Formula & Case & Method & Result \\
\hline
[Sr(C6H6O7)(H2O)6] species in an aqueous medium & dodecahedral, singlet, ligand bound by 2 carboxyl O, protonated at alcohol O and carboxyl O; ligand, in any protonation state: citrate & ωB97M-V/SMD//B3LYP-D4 with no outer waters & intrinsic atomic orbital charge on Sr 1.77 e; intrinsic atomic orbital charge on the citrate ligand -1.85 e; mean intrinsic atomic orbital charge per water ligand 0.01 e; intrinsic atomic orbital charge on the most positive H 0.424 e \\
aqueous [Sr(C2H5O7P2)(H2O)7]⁻ & dodecahedral, singlet, ligand bound by 1 phosphoryl O, protonated at alcohol O and phosphoryl O; ligand, in any protonation state: 1-hydroxyethane-1,1-diphosphonate & ωB97M-V/SMD//B3LYP-D4 with no outer waters & intrinsic atomic orbital charge on Sr 1.78 e; intrinsic atomic orbital charge on the 1-hydroxyethane-1,1-diphosphonate ligand -2.62 e; mean intrinsic atomic orbital charge per water ligand -0.02 e; intrinsic atomic orbital charge on the most positive H 0.424 e \\